Calculated properties

## lanthanum monosilicide (LaSi) (space group #63)
r2SCAN results
theoretical density: 5.37 g cm⁻³
cohesion energy: 5.11 eV atom⁻¹
DOS at E_F: 0.702 per eV per atom
lab value: LaSi (Pnma): density = 5.43 g/cm³ (X-ray)

## NiO4Te (space group #30)
r²SCAN+U results
theoretical density: 6.39 g cm⁻³
E_compound − E_competing phases: 25 meV per atom

## AlBr6Dy (space group #149)
r²SCAN+rVV10 results
theoretical density: 4.50 g cm⁻³

## AlRhZrO5 (space group Pc)
r2SCAN results
theoretical density: 6.05 g cm⁻³
E_compound − E_competing phases: 52 meV per atom
cohesion energy: 6.29 eV atom⁻¹

## witherite (BaCO3) (space group Pnma)
r2SCAN results
theoretical density: 4.23 g cm⁻³
cohesion energy: 6.06 eV atom⁻¹
lab value: density = 4.3 g/cm³ (witherite)

## titanium monophosphide (TiP) (space group #216)
r2SCAN results
theoretical density: 3.08 g cm⁻³
E_compound − E_competing phases: 675 meV per atom
cohesion energy: 4.67 eV atom⁻¹
DOS at E_F: 0.74 per eV per atom
lab value: TiP (P63/mmc): density = 4.269 g/cm³ (X-ray)

## CuGa2Si2 (space group #164)
r2SCAN results
theoretical density: 4.48 g cm⁻³
E_compound − E_competing phases: 137 meV per atom
cohesion energy: 3.70 eV atom⁻¹
DOS at E_F: 0.18 per eV per atom

## FeNi2Re (space group #12)
r2SCAN results
theoretical density: 12.25 g cm⁻³
E_compound − E_competing phases: 102 meV per atom
cohesion energy: 5.39 eV atom⁻¹
DOS at E_F: 0.61 per eV per atom

## SiTi8 (space group #8)
r2SCAN results
theoretical density: 4.55 g cm⁻³
E_compound − E_competing phases: 38 meV per atom
cohesion energy: 4.88 eV atom⁻¹
DOS at E_F: 0.71 per eV per atom

## CaSbSi2 (space group #2)
r2SCAN results
theoretical density: 3.48 g cm⁻³
E_compound − E_competing phases: 96 meV per atom
cohesion energy: 3.94 eV atom⁻¹
DOS at E_F: 0.12 per eV per atom

## SiTi2Zn3 (space group #10)
r2SCAN results
theoretical density: 6.13 g cm⁻³
E_compound − E_competing phases: 59 meV per atom
cohesion energy: 3.45 eV atom⁻¹
DOS at E_F: 0.38 per eV per atom

## B2Mg5 (space group #166)
r2SCAN results
theoretical density: 2.02 g cm⁻³
E_compound − E_competing phases: 9 meV per atom
cohesion energy: 3.06 eV atom⁻¹
DOS at E_F: 0.30 per eV per atom

## o-lithium manganese(III) oxide
r²SCAN+U results
theoretical density: 4.23 g cm⁻³
E_compound − E_competing phases: 10 meV per atom
lab value: density = 4.2 g/cm³ (orthorhombic)

## Co2FeMn (space group #225)
r2SCAN results
theoretical density: 8.27 g cm⁻³
E_compound − E_competing phases: 19 meV per atom
cohesion energy: 4.52 eV atom⁻¹
DOS at E_F: 0.38 per eV per atom

## O5TaY2 (space group #2)
r2SCAN results
theoretical density: 6.41 g cm⁻³
cohesion energy: 7.20 eV atom⁻¹

## AlBa2MnN3 (space group #4)
r2SCAN results
theoretical density: 5.11 g cm⁻³
E_compound − E_competing phases: 179 meV per atom
cohesion energy: 4.45 eV atom⁻¹